Simulation summary

r2SCAN+U+rVV10 run on triclinic KTiBr4 (P-1) finished: electron mass (along c) = 11 m_e